Computed values

- rhombohedral MnNbO3 (R-3c): PET-OMat-S (machine-learned potential) compression modulus 173 GPa